Calculated properties

r2SCAN meta-GGA gives TlCdVO4 (space group R3) an energy of formation of -1.86 eV per atom. r2SCAN+rVV10 predicts that SnSbSe3 (space group R3m) has a volume of 26.4 Å³ per atom.